First-principles data

According to PBEsol, ordered Al₀.₂₅In₀.₇₅P₀.₂₅Sb₀.₇₅ in R3m has a formation energy per atom of -0.10 eV per atom.
According to LAK, FeCo₂Ni in P6̄m2 (remark: doubtful: it includes the strain energy of another functional's geometry) has a formation energy per atom of 0.09 eV per atom.
According to r²SCAN, BiVS₄ in P6̄m2 (remark: doubtful: it includes the strain energy of another functional's geometry) has a formation energy per atom of -0.30 eV per atom.
According to PBE, VNbO₄ in Cmmm (remark: doubtful: it includes the strain energy of another functional's geometry) has a formation energy per atom of -2.47 eV per atom.